DFT results

NbRu₅Si₄ (space group P4/mmm, no. 123) | r²SCAN | 4d-projected electron count per Nb site in the occupied bands: 4.0 | barycentre of the filled part of the Nb 4d band referenced to the Fermi energy: -2.31 eV | 4d-projected electron count per Ru site in the occupied bands: 7.5 | barycentre of the filled part of the Ru 4d band referenced to the Fermi energy: -3.06 eV | 3p-projected electron count per Si site in the occupied bands: 2.5 | barycentre of the filled part of the Si 3p band referenced to the Fermi energy: -5.12 eV
C20H24Cl4N2O4Pd (space group P-1) | r²SCAN+rVV10 shifted to the HSE06 gap | long-wavelength refractive index: 1.86 | optical permittivity ε_opt: 3.46 | 589 nm refractive index: 1.94 | birefringence Δn at long wavelengths: 0.416 | birefringence at 589 nm: 0.488 | V-number: 13
InSn₂Te₃ (space group Immm, no. 71) | r²SCAN+rVV10 | average In Bader charge: 0.66 e | average Sn Bader charge: 0.68 e | average Te Bader charge: -0.67 e
NaMnO₂ (space group Pmmn, no. 59) | HSE06 | calculated bandgap: 3.42 eV